We ran transition-state theory on rev-vdW-DF2//r2SCAN+rVV10 on the reaction [C6H5O3P]H* + MoCl5 → [C6H5O3P]MoCl4* + HCl at a full inhibitor layer of phenylphosphonic acid (bound by PhPO3H2 + OH* → PC6H6O3* + H2O; 3.4 per nm²), less one molecule per cell, on a-SiO₂ (4.1 OH/nm²) (1.45 nm² surface unit cell, gas-phase pressure of 10 Pa) (remark: not checked against measurements; a chelated product may be lower; from a constrained structure, not a true saddle; one patch of a glass that a learned potential made; the products lie above the transition state; the slab has a lower form; with estimated vibrations) and found that its log10 of the net rate per site in s⁻¹, ignoring competing reactions (250 °C) is -3.3, its log10 of the net rate per site in s⁻¹, ignoring competing reactions (400 °C) is -0.9 and its log10 of the net rate per site in s⁻¹, ignoring competing reactions (550 °C) is -0.3.